First-principles data

When triclinic Ba8CdNi7F32 [P1] is calculated with r²SCAN+U (remark: the magnetic order is undecided), the largest atomic moment is 1.73 μB, the magnetisation is 0.03 T and the lead of parallel spins over the best other order is -24 meV per magnetic atom. We ran r²SCAN on orthorhombic BeHf6N4 [Cmcm] and found that its formation energy is -1.47 eV per atom. When rhombohedral InSbSe [R-3m] is calculated with optB86b-vdW, the volume is 31.9 Å³ per atom. We ran r²SCAN on rhombohedral ordered Ta0.5Nb0.5C [R-3m] and found that its volume is 11.2 Å³ per atom. We ran r²SCAN+rVV10 on orthorhombic SbAsS3 [Pnma] and found that its volume is 23.7 Å³ per atom. We ran r²SCAN on Ca2MnPt2 [Immm] and found that its shear modulus is 37 GPa and its Young's modulus is 95 GPa. We ran r²SCAN on the (110) surface plane of wurtzite-stannite CZGS [Pmn21] and found that its surface energy is 0.34 J/m². When hexagonal BiAlO2 [P63/mmc] is calculated with r²SCAN, the formation energy is -2.01 eV per atom. We ran HSE on cubic NaSrSnNbO6 [F-43m] and found that its computed band gap is 5.06 eV. When the (31-1) surface plane of monoclinic Ti3VMo [C2/m] is calculated with r²SCAN, the surface energy is 2.14 J/m². We ran r²SCAN+rVV10 on monoclinic Rh9Te16 [P2/m] and found that its shear modulus is 32 GPa and its Young's modulus is 82 GPa. When PbIn2S4 [Pnma] is calculated with G₀W₀@r²SCAN (with r²SCAN's spin-orbit coupling added), the computed least direct gap by G0W0 with spin-orbit coupling is 2.46 eV and the computed excess of the least direct gap over the band gap by G0W0 with spin-orbit coupling is 0.29 eV.